Calculated properties

At the r2SCAN+rVV10 level, Ir4YBiO12 (space group C2/m) (remark: doubtful: it includes the strain energy of another functional's geometry) shows a mixing enthalpy with respect to P3̄1m Ir₂BiO₆ and P3̄1m Ir₂YO₆ of 1.083 meV atom⁻¹.